ScSb<sub>3</sub>S<sub>6</sub> (#11), Cl incorporated on the S sublattice (ClS) (site 4 of 6), substituted fraction x = 1/24; HSE06+D3(BJ); computed widest gap near the Fermi level 1.152 eV; computed gap between filled and empty levels 0.000 eV
monoclinic Y<sub>2</sub>O<sub>3</sub> (#12), Ta incorporated on the Y sublattice (TaY) (site 2 of 3), substituted fraction x = 1/18; OFR2; computed widest gap near the Fermi level 3.508 eV; computed gap between filled and empty levels 0.266 eV; vs lab value: undoped Y2O3 (Ia-3): band gap 5.7 eV
hexagonal WO<sub>3</sub> (#193), F incorporated on the O sublattice (FO) (next to 1 W), substituted fraction x = 1/18; hybrid DFT (HSE06); computed widest gap near the Fermi level 1.927 eV; computed gap between filled and empty levels 0.000 eV; vs lab value: WO3 (P21/c): band gap 2.8 eV (n-type)
Al<sub>4</sub>Ga<sub>3</sub>PAs<sub>6</sub> (#8); hybrid DFT (HSE06); computed widest gap near the Fermi level 2.093 eV; computed gap between filled and empty levels 2.093 eV
B3 MgSe, Sn incorporated on the Mg sublattice (SnMg), substituted fraction x = 1/27; r2SCAN50; computed widest gap near the Fermi level 4.033 eV; computed gap between filled and empty levels 4.033 eV; vs lab value: undoped MgSe (zincblende, F-43m): band gap 4.0 eV
ZrHf<sub>4</sub>S<sub>5</sub>Se<sub>5</sub> (#8), P incorporated on the Se sublattice (PSe) (site 5 of 5), substituted fraction x = 1/10; HSE06+D3(BJ); computed widest gap near the Fermi level 0.954 eV; computed gap between filled and empty levels 0.000 eV
HgCd<sub>2</sub>Mg<sub>3</sub>S<sub>6</sub> (#8), Au incorporated on the Cd sublattice (AuCd) (site 2 of 2), substituted fraction x = 1/6; r2SCAN+D4; computed widest gap near the Fermi level 1.498 eV; computed gap between filled and empty levels 0.087 eV
ScY<sub>3</sub>O<sub>6</sub> (#148), vanadium incorporated on the Sc sublattice (site 1 of 2), substituted fraction x = 1/4; DSH; computed widest gap near the Fermi level 6.434 eV; computed gap between filled and empty levels 6.434 eV; net spin moment of the cell 2 μB; largest spin moment on one atom 1.868 μB